DFT results

SiO2 (amorphous, 4.1 surface OH per nm²), adsorbed product of the step OH* + MeSO3H → O3SMe* + H2O, adsorbate coverage of 0.69 per nm²
functional: r2SCAN on r2SCAN+rVV10 geometries
remark: one small patch, and a learned potential made the glass; the surface is metastable, as it has a lower form; the product may have lower forms
adsorbate-induced vacuum level shift relative to the adsorbate-free surface: -0.36 eV